Calculated properties

compound; system; method; remark; equilibrium trap charge state with E_F at E_v of Si [e]; equilibrium defect charge for the Fermi level at E_C of Si [e]
near-interface B_Si in the SiO2/Si(001) system; located in Si, interface 1 at a distance of 0.6 Å; TASK; "one site in one model; shallow levels aren't counted"; 0.00; -1
silicon vacancy close to the Si(001)/Si2N2O interface; 2.3 Å into the Si from interface 1, at a site bonded to 4 Si; TASK; "one site in one model; shallow levels aren't counted; a nearby site is lower; a lower state of another sort isn't counted; includes a wider rearrangement of the stack"; 1; 0.00